When adsorbed GaCl3 on bare Mo(110) (coverage 0.89 per nm², reacted: split into Ga (on Mo) and 3 × Cl (on Mo), 3 Ga-Cl bonds opened) is calculated with r2SCAN+rVV10, the min. d(Ga–Mo), adsorbate Ga to surface Mo is 2.50 Å and the min. d(Cl–Mo), adsorbate Cl to surface Mo is 2.48 Å. We ran rev-vdW-DF2 on GaMe3 adsorbed on bare β-Mo2N(001) (coverage 0.69 per nm², intact) (remark: the surface is metastable, as it has a lower form) and found that its min. d(Ga–Mo), adsorbate Ga to surface Mo is 2.63 Å.